DFT results

Task: estimate the PBE result for ordered W$_{0.5}$Mo$_{0.5}$ [Pmmm, orthorhombic].
Answer: N(E) within ~0.4 eV of E$_{F}$ 0.539 states/eV per atom

Task: estimate the PBE result for GeSiCSn [R3m, rhombohedral].
Answer: N(E) within ~0.4 eV of E$_{F}$ 0.058 states/eV per atom